DFT results

Formula; Space group; Theory; Bulk modulus [GPa]
tetragonal CoRh₄V₄; I4/mmm; DFT-PBEsol; 256